Calculated properties

Ca₂Pd₂Cd [Immm], element: Cd
functional: r2SCAN, harmonic
RMS displacement of Cd along one axis at 298 K (r2SCAN): 0.109 Å